DFT results

crystal	space group	functional	remark	ΔH_mix relative to BaSrHf₂O₆ (P4/mmm) and PbSrHf₂O₆ (P4/mmm) [meV/atom]
BaPbSr₂Hf₄O₁₂	No. 123	PBE	doubtful: the cell and its end members may not have kept one structure	-0.390